Calculated properties

Calculations on perovskite calcium hafnium sulfide (wavelength: 355, thickness: 2000, diameter: 80, bias: 5, gap: HSE06, bands: semilocal) with a photodiode's simulation (drift-diffusion, with HSE06's gap and AMSET on r2SCAN's bands) yield a photodiode 3 dB bandwidth of 2.10 GHz, a quantum efficiency under 355 nm illumination of 100 %, a product of 3 dB bandwidth and QE of 2.10 GHz and a saturation photocurrent density of 355.6 A/cm². Calculations on Ba10Mn6O25 (space group P-6) (temperature: 300) with Boltzmann equation in PET-OMat, on a structure that the potential relaxed and DFT didn't yield a mode-averaged relative phonon linewidth ⟨Γ/ω⟩ (MLFF + BTE, 300 K) of 30.60 %. With r²SCAN, we obtain for HfPd2 (space group P6222, No. 180) a mass per unit volume of 12.94 g/cc, a formation energy with respect to competing phases of 54 meV/atom, a cohesive energy of 5.63 eV per atom and a DOS at EF of 0.62 per eV per atom. With ensemble Monte Carlo (on r2SCAN's valleys corrected by HSE06), we obtain for CuAu-type InGaP2 a (v_peak − vd(2E_peak))/v_peak for electrons of 10 %, a peak electron drift velocity of 1.82 10⁷ cm/s, an E-field to attain 90% of max. electron velocity of 8.9 kV/cm, a Monte Carlo electron mobility along the field of 3500 cm2/V·s, an average energy per electron in an electric field of 20 kV/cm of 0.225 eV and an electron ⟨v⟩ over the first 50 nm travelled at F = 20 kV/cm of 1.79 10⁷ cm/s.